{"formula": "bond cleavage in CH3CH2I* to yield CH3CHI* and H* on Ir(111) with an acetylacetonate adlayer of 3.1 ligands nm⁻²", "case": "1.61 nm² cell, acac: acetylacetonate", "xc": "harmonic transition-state theory on RPBE//rev-vdW-DF2", "remark": "the layer has a lower arrangement that the search missed; the layer rearranges into a higher form than its reference, and a lower one may exist; the search may have missed a lower arrangement of the layer", "log10 of the unblocked reaction probability per gas-surface encounter at 300 °C (no blocking by the layer)": -34.9}
{"formula": "hydrogen interstitial defect in amorphous In-Ga-Zn oxide of metal composition In:Ga:Zn = 5:1:6", "case": "mean over samples", "xc": "HSE06 + transition-state theory with r²SCAN prefactors", "remark": "a learned potential made the glass; the activation energy is too high, to judge by measurements", "log₁₀(D / cm² s⁻¹) at 100 °C for E_F = E_CBM, including trapping at q = -1": -15.5}
{"formula": "Rh", "sg": "Fm-3m", "case": "Sb on Rh's site at the 1/2⟨110⟩ edge dislocation, Burgers vector 1/2⟨110⟩, line along ⟨112⟩, glide plane (111), one defect per 9.3 Å of line", "xc": "PBEsol", "remark": "the same calculation in r2SCAN missed its lab check in other metals", "E_b to the dislocation, positive if attractive [eV]": 0.68}
{"formula": "a-In–Ga–Zn–O with cation ratio In:Ga:Zn = 1:4:1", "case": "O atom (neighbours Ga at 1.85 Å (which has 4 O), Ga at 1.90 Å (5 O), In at 2.12 Å (6 O); 3.77 Å from the defect) at an O vacancy (charge +2; the missing O was bonded to 2 Ga and 1 Zn; nearest metals Zn at 2.0 Å, Ga at 2.4 Å, Ga at 3.0 Å, Zn at 3.5 Å and In at 3.6 Å)", "xc": "r²SCAN with a full core hole", "remark": "such values missed their lab check; a learned potential made the glass", "change in oxygen K-edge X-ray absorption onset energy from that of the same atom without the defect [eV]": -0.70, "shift in the center of gravity of the O K-edge absorption relative to the same atom without the defect [eV]": 0.98}
{"formula": "a parallel bilayer of H-WTe2 on ZrS2 sliding from AbC AbA to AbC BcB stacking", "case": "sites lettered from the bottom, anions in capitals, strained to a common lattice", "xc": "r²SCAN+rVV10", "remark": "not checked against measurements; rough, as the gap is nearly or fully closed", "peak interlayer shear stress (out of AbC AbA stacking) [MPa]": 421}
{"formula": "SnS2", "sg": "P-3m1", "case": "1T polytype, in tension along [10-10], other stresses relaxed", "xc": "rev-vdW-DF2", "remark": "not checked against measurements; in r2SCAN+rVV10 an instability sets in before the peak", "ε_eng at peak tensile stress [%]": 17.5}
{"formula": "diamond cubic Si", "sg": "Fd-3m", "case": "Ta_Si defect, neutral, 1 unpaired electron", "xc": "HSE06 (partly with r²SCAN force constants) + T-matrix", "remark": "not checked against measurements; leaves out scattering by the defect's spin or reorientation; rough, as its electronic state depends on the k-points", "first (lowest) phonon-scattering resonance frequency, from phase shifts, whether sharp or broad [THz]": 1.9}
{"formula": "non-crystalline Ga-Zn oxide of metal composition Ga:Zn = 2:1", "case": "Zn atom (with a share of the trapped electrons; neighbours O at 1.99, 2.03 and 2.10 Å; nearest metal Ga at 2.46 Å; 1.85 Å from the defect) at an O vacancy with one H 2.2 Å away (charge -1; as H on metal; the missing O was bonded to 2 Ga and 1 Zn; the metals nearest to the vacant site are Ga at 1.2 Å, Zn at 1.9 Å, Ga at 2.4 Å, Ga at 2.7 Å and Zn at 3.1 Å)", "xc": "r2SCAN", "remark": "not checked against measurements; a learned potential made the glass; metals trap two of the electrons; without the cell's charged background, about 0.2 eV higher per unit of positive charge; with the core hole its sign may differ", "initial-state zinc 1s core-electron binding energy minus its mean value in the film without defects [eV]": 0.46, "defect-induced initial-state shift in the Zn 1s binding energy of the same atom [eV]": 0.57}
{"formula": "NH4⁺-assisted Ta–O cleavage by aqueous HF2⁻ in the TaO(OH)2-OTaO(OH)2 model of Ta2O5", "case": "3 further explicit waters, etchant at 1 mol/L, its parts already together, a path on which the metal first binds the new group", "xc": "ωB97M-V/C-PCM//B3LYP-D4", "remark": "this method missed its lab check; in ωB97M-V/SMD it lies below a neighboring minimum, so is no barrier from that side; includes the metal's uptake of water; the metal may hold too few waters; forms with a further bridge, which can be much lower, were left out", "first transition-state free energy with respect to infinitely separated reactants (tantalum–fluorine bond formation and hydrogen transfer, 25 °C) [kJ/mol]": -109.2}
{"formula": "non-crystalline In-Zn oxide of metal composition In:Zn = 5:1", "case": "O atom (bonded to 4 In at 2.17 to 2.43 Å), defect-free, quenched sample 6", "xc": "r2SCAN", "remark": "such values missed their lab check; a learned potential made the glass", "oxygen-17 quadrupolar coupling C_Q [MHz]": 2.79, "quadrupolar asymmetry parameter η_Q": 0.78}
{"formula": "gaseous CaI", "case": "name: calcium monoiodide", "xc": "binary-encounter-Bethe (BEB) theory on G0W0 levels//ωB97X-D3(BJ)", "remark": "not checked against measurements", "total electron ionization cross section at 8 eV [Å²]": 0.925, "total electron ionization cross section at 10 eV [Å²]": 2.18, "total electron ionization cross section at 12 eV [Å²]": 4.22, "total electron ionization cross section at 15 eV [Å²]": 6.58, "total electron ionization cross section at 20 eV [Å²]": 8.96, "total electron ionization cross section at 30 eV [Å²]": 11.0}
{"formula": "cubic BN (F-43m) with Cd on 1.56% of the B sites (1.3×10²¹ cm⁻³)", "case": "periodic array of neutral dopants, at the undoped r2SCAN lattice", "xc": "r2SCAN", "remark": "not checked against measurements", "⟨Δa/a⟩ expected on full cell relaxation [%]": 0.697, "dopant lattice expansion coefficient β = (Δa/a)/N [Å^3]": 5.25, "computed change in E_g due only to the lattice strain from the dopants [eV]": -0.027}
{"formula": "near-interface oxygen vacancy in a-HfO2/a-InGaZn4O7", "case": "2.7 Å into the amorphous InGaZn4O7 from interface 1", "xc": "HISS", "remark": "one site in one model; one charge is only metastable; the glass itself may hold the carrier; includes a wider rearrangement of the stack; an unsure charge correction; a lower structure may be missing; the same calculation in HSE06 missed its lab check", "ε(+2/0) − E_VBM, a-InGaZn4O7 [eV]": 3.87}
{"formula": "WC", "sg": "P-6m2", "case": "He trapped at a vacancy of W, He next to 6 C and 8 W", "xc": "r2SCAN", "minimum He-C distance [angstrom]": 2.33, "minimum He-W distance [angstrom]": 2.77, "He–vacancy distance (vacancy on the nearest ideal W site) [angstrom]": 0.00}
{"formula": "alpha-quartz SiO2", "case": "Ga_Si-Ge_Si pair, charge +1, spin 1, about C1 symmetry, nucleus: Si with 4 O at 1.58 to 1.70 Å, 3.57 Å from the atom with the most spin", "xc": "DD-PBE0 on HSE06 geometries", "net unpaired spin inside the atomic Voronoi polyhedron [electrons]": -0.014}
{"formula": "Ru(0001) with 1 ML of H in fcc sites", "case": "Cl atom (bonded to In; one of 3 alike) of intact adsorbed InCl3, coverage 0.99 per nm²", "xc": "PBEsol ΔSCF on r²SCAN+rVV10 geometries", "remark": "its lab check passed, but had no case like this", "BE(Cl 2p3/2) relative to the Fermi edge with single-line experimental calibration [eV]": 197.45}